Simulation summary

thermal ALD cycle [RhCl(CO)2]2/purge/HCOOH/purge for Rh growth on Rh(100), doses: 10 Pa for 2 s then 100 Pa for 10 s, with 5 s purges by a mean-field microkinetic model on optB88-vdW//rev-vdW-DF2 (worse than guessing on published processes) (remark: this model missed its lab check; the model has no sink for the precursor's carbon, so any that stays limits growth) => lower limit of the ALD temperature window (scanned from 50 to 400 °C) 75 °C
thermal ALD of Ir on Ir(100) from Ir(hfac)(CO)2, then H2O, doses: 10 Pa for 2 s then 100 Pa for 10 s, with 5 s purges, hfac: hexafluoroacetylacetonate by a mean-field microkinetic model on RPBE//rev-vdW-DF2 (worse than guessing on published processes) (remark: this model missed its lab check; the model has no sink for the precursor's carbon, so any that stays limits growth) => lower limit of the ALD temperature window (scanned from 50 to 400 °C) 200 °C